compound  case  method  remark  result
Mn at a Ni site of the [001] Σ5 (310) symmetric tilt grain boundary in C1 (CaF2-type) NiSi$_2$  substituting on the most compressed Ni site, one solute atom per 0.92 nm²  DFT-r2SCAN  not checked against measurements  impurity segregation energy with respect to a substitutional lattice site in bulk NiSi$_2$ (negative if bound) 1.13 eV
As_Si substitutional defect at the coincidence interface formed by the Si-terminated (111) surfaces of NiSi$_2$ and zinc-blende SiC  one solute atom per 1.13 nm², matched at 9:13 surface cells, rotated by 13.9°, SiC strained by 2.9% and 2.9%  DFT-r2SCAN  not checked against measurements; an idealized interface, with no sites tried inside the SiC  minimum segregation energy over all sites, relative to a substitutional site in bulk NiSi$_2$ (negative if bound) -0.67 eV